Calculated properties

Crystal; Space group; Case; Functional; Remark; Result
Hg3Zn2Te5; Cm; Ga substituting for Zn, 1 in 6; LDA; -; computed energy separation between the highest filled and lowest empty states 0.000 eV
Nb8As3P5; Amm2; -; r2SCAN+D3(BJ)-ATM; -; computed energy separation between the highest filled and lowest empty states 0.000 eV
delafossite AgInO2; R-3m; Nb substituting for Ag, 1 in 7; PBEsol; doubtful: the moment doesn't fit the electron count, so bands are partly filled on this k-mesh; computed energy separation between the highest filled and lowest empty states 0.000 eV
In6Se5S; P3m1, no. 156; -; rVV10; -; computed energy separation between the highest filled and lowest empty states 0.000 eV
In2Al6P5As3; P3m1, no. 156; neutral In-site vacancy (next to 4 P), periodic cell with 64 atoms; SCAN; -; computed energy separation between the highest filled and lowest empty states 0.000 eV
chalcopyrite zinc tin nitride; -; N-site As, sublattice concentration 1/16; r2SCAN+D3(BJ)-ATM; -; computed energy separation between the highest filled and lowest empty states 0.000 eV
Fr2PoCl4Br2; I4/mmm, no. 139; neutral Br-site vacancy, periodic cell with 36 atoms; HSE06; -; "computed energy separation between the highest filled and lowest empty states 1.588 eV; net spin magnetization integrated over the cell 1 Bohr magnetons; largest single-site spin moment (m_max) 0.342 Bohr magnetons"
nevskite (bismuth monoselenide); P-3m1, no. 164; Bi-site Ag (site 2 of 3), sublattice concentration 1/18; HSE06+D3(BJ); -; computed energy separation between the highest filled and lowest empty states 0.000 eV